{"formula": "RhRu₃", "sg": "#25", "xc": "DFT-r2SCAN", "permittivity at 633 nm (ε1)": -3.3, "permittivity at 633 nm (ε2)": 56}
{"formula": "InCu₂Er₂", "sg": "#127", "xc": "DFT-r2SCAN", "permittivity at 633 nm (ε1)": -2.3, "permittivity at 633 nm (ε2)": 15}
{"formula": "Ga₃Au₄Sb₃", "sg": "#156", "xc": "DFT-r2SCAN", "permittivity at 633 nm (ε1)": -19, "permittivity at 633 nm (ε2)": 27}
{"formula": "SnNiLa", "sg": "#62", "xc": "DFT-r2SCAN", "permittivity at 633 nm (ε1)": 6.0, "permittivity at 633 nm (ε2)": 17}